{"formula": "zinc blende Ge₀.₅Si₀.₅", "sg": "F-43m, no. 216", "case": "substitutional palladium impurity at the germanium site", "xc": "DD-RSH-CAM", "nearest-neighbor Pd-Si distance (charge state 0) [Å]": 2.30, "Δr(Pd) from the lattice site, q = 0 [Å]": 0.25, "nearest-neighbor Pd-Si distance (charge state -1) [Å]": 2.30, "Δr(Pd) from the lattice site, q = -1 [Å]": 0.18, "nearest-neighbor Pd-Si distance (charge state -2) [Å]": 2.27, "Δr(Pd) from the lattice site, q = -2 [Å]": 0.08}
{"formula": "gas-phase reaction Mo(MeCp)(CO)(NO) + Si(OH)2(OSiH3)2 → MoH(OSi(OH)(OSiH3)2)(MeCp)(CO)(NO)", "case": "second reactant: a molecular model of a geminal silanol; surface modeled: silica", "xc": "r2SCAN-D4//ωB97X-D3(BJ)", "remark": "not checked against measurements", "heat of reaction ΔH at 298 K [kJ mol⁻¹]": -136.1}
{"formula": "amorphous ternary oxide containing indium and gallium in a mole ratio of 1 to 1", "case": "Ga atom (bonded to 5 O; 3.23 Å from the defect) at an O vacancy holding one H (charge -1; as H on metal; the missing O was bonded to 1 In and 2 Ga; nearest metals Ga at 1.9 Å, Ga at 2.0 Å, In at 2.2 Å, In at 3.1 Å and Ga at 3.2 Å)", "xc": "HSE06 on r2SCAN geometries", "remark": "such values missed their lab check; a learned potential made the glass; it may ionize in a larger cell; metals trap two of the electrons, and in HSE06 such forms are almost never as stable as charge +1; the sign means little, as η is near 1", "nuclear quadrupole coupling constant C_Q of ⁷¹Ga [MHz]": -18.5}
{"formula": "an isolated pair of neutral Li and Ag atoms", "case": "lowest electronic state found, the interaction energy over the bare nuclei's repulsion", "xc": "scalar-relativistic r2SCAN", "remark": "not checked against measurements", "Coulomb screening factor for atoms 0.8 Å apart": 0.0272, "Coulomb screening factor for atoms 0.9 Å apart": 0.0192, "Coulomb screening factor for atoms 1 Å apart": 0.0133, "Coulomb screening factor for atoms 1.1 Å apart": 0.00918, "Coulomb screening factor for atoms 1.2 Å apart": 0.00626, "Coulomb screening factor for atoms 1.3 Å apart": 0.00418}
{"formula": "AlN", "sg": "P6₃mc, no. 186", "case": "ordered alloy formed by replacing 1 out of every 8 N atoms with S, wurtzite structure, neutral Al8N7S cell of symmetry P3m1", "xc": "RPBE", "average lattice parameter a referred to the host unit cell [Å]": 3.228, "average lattice parameter c referred to the host unit cell [Å]": 5.234}
{"formula": "Rh(111) substrate with a pseudomorphic Co coating", "xc": "RPBE", "remark": "the same calculation in r2SCAN+rVV10 missed its lab check on wetting", "formation energy per atom of monolayer 1 relative to the unstrained bulk metal (negative = wetting) [eV]": 0.20, "energy change per atom on transferring metal from its unstrained bulk to monolayer 2 [eV]": 0.03, "energy change per atom on transferring metal from its unstrained bulk to monolayer 3 [eV]": 0.19, "Δγ = (EML/sub − E_sub − N E_bulk)/A [J/m²]": 0.49, "−E_ads per atom for the first monolayer, relative to free atoms (positive = bound) [eV]": 4.15, "overlayer-to-subsurface energy difference per atom, E_sub − E_surf, for the first ML capped by one substrate layer [eV]": -0.28}
{"formula": "Si₂N₂O", "sg": "Cmc2₁, no. 36", "case": "vacancy on the nitrogen sublattice, charge +2, spin 1/2, about C1 symmetry", "xc": "PBEsol on HSE06 geometries", "remark": "this charge is never the stable one", "net spin magnetization summed over all N sites [electrons]": 0.27, "net spin magnetization summed over all O sites [electrons]": 0.10, "net spin magnetization summed over all Si sites [electrons]": 0.63}
{"formula": "single In_Si defect 1.5 Å beneath the Si-terminated IrSi(011) surface", "case": "axes b < a < c", "xc": "r2SCAN+rVV10 on rescaled rev-vdW-DF2 geometries", "remark": "the same calculation in rev-vdW-DF2 missed its lab check on pure metals; metastable, as the impurity lies lower away from the site; reference state: a whole plane shifted sideways, so it may depend on the slab's size", "energy of segregation from the corresponding site 4.5 Å deep to this site (negative if favorable) [eV]": 0.15}